- TaW3S4Se4 [Pm], Bi_{W} (site 3 of 3), 1 in 6: r2SCAN+D3(BJ) density of states within about 0.4 eV of the Fermi level 0.380 states/eV per atom
- Ca5Ag [C2/m], V_{Ca}[0] (12-fold site), 36-atom cell, Ca-rich: r2SCAN defect formation energy 1.10 eV
- VTe2 [R3m], free-standing 2D crystal, 3 layers: r2SCAN+D3(BJ) mean distance to the nearest neighbour 2.707 Å, height between the outermost atoms 17.31 Å, mean spacing of the layers 6.921 Å
- K2Cd3SnP4 [Cm], (010) slab, 4.3 Å film: HISS ionization energy 3.88 eV
- Ta2PtAl3 [R-3m], neutral Pt-on-Ta antisite, 24-atom cell, from the pure elements: PET-MAD-S 1.6 (machine-learned potential) defect formation energy 0.43 eV
- Nb3Mo3AgAl [R3], Re_{Mo}, 16.7% Re: v2-sregTM density of states within about 0.4 eV of the Fermi level 0.964 states/eV per atom
- Ca4Mg2Pd5AuAs8 [P-42m], far pair: PBEsol density of states within about 0.4 eV of the Fermi level 0.350 states/eV per atom, interaction energy of the pair (negative for attraction) 0.015 eV
- CaCdPH [P63mc]: PBEsol volume 18.3 Å³/atom
- Ir3PtCu4 [C2/m], Mn_{Cu} (next to 6 Cu and 6 Ir), 1 in 16: vdW-DF2 (remark: doubtful: it includes the strain energy of another functional's geometry) substitution energy -1.28 eV
- Pb4S2SeTe [R-3m]: r2SCAN+rVV10 (remark: doubtful) mean electron mass 0.15 m_e
- V3Al [P4/mmm], (110) slab, 10.8 Å film: LDA work function 4.92 eV
- 2H-Ge, Ru_{Ge}, 1 in 48: PBEsol calculated widest gap near the Fermi level 0.419 eV, calculated gap between filled and empty levels 0.419 eV
- Sn3TeO4Br2 [Amm2]: PBEsol transverse speed of sound in a polycrystal 2.052 km/s, elastic Debye temperature 255.5 K
- ordered W1.5Mo1.5Al [R32], (10-10) slab, 4.0 Å film: HSE06 (remark: doubtful: it includes the strain energy of another functional's geometry) surface energy 2.95 J/m2
- VRu, thin (110)-oriented layer, about 8 Å thick: PBEsol lattice constant a 2.971 Å, lattice constant b 4.201 Å, mean distance to the nearest neighbour 2.505 Å, height between the outermost atoms 6.425 Å
- Ca4ZnO5 [I4], (100) slab, 11.0 Å film: HISS ionization energy 5.39 eV